Calculated properties

Pt12Si5 in #87, (112) slab by r²SCAN -> surface energy 1.41 J/m²
MgLiN in #62, (011) slab by r²SCAN -> ionization potential 3.31 eV
Y5Ir2Au in I4/mcm by r²SCAN -> energy of formation -0.81 eV per atom
ScPtCu2 in Pmmn by r²SCAN -> net moment 0.00 μB per atom
Ca2GaPN4 in Pmn21, neutral N vacancy, N-rich by r²SCAN -> defect formation energy 2.43 eV
AlGa2Dy2 in #71 by r²SCAN -> bulk modulus 80 GPa
Ti2ScN2 in #166, (01-18) slab by r2SCAN+rVV10 -> work function 3.00 eV
TaSc4N5 in #166 by r²SCAN -> volume 11.1 Å³ per atom
Y2PS in #166 by r²SCAN -> shear modulus 62 GPa, Young's modulus 153 GPa
HfYN2 in #166, single tantalum impurity atom by r²SCAN -> heat of solution of Ta on Hf's site -0.29 eV, heat of solution of Ta on Hf's site at saturation 0.56 eV, change of volume by one atom of Ta on Hf's site -2.9 Å³
Tl3AsSe4 in #62 by r2SCAN+rVV10 -> energy of formation -0.33 eV per atom
NiPdSb6 in C2/m by r2SCAN+rVV10 -> density 7.39 g/cm³, energy above competing phases 30 meV/atom, cohesive energy 3.45 eV/atom, states at Fermi level 0.58 per eV per atom